PBEsol run on CaLaZn (I4mm, #107), (100) facet, 9.0 Å thick finished: work function Φ = 3.09 eV
PBEsol run on Ba3V2O8 (R-3m, #166), Ge_V center, 1 out of 8 finished: substitution energy = 5.51 eV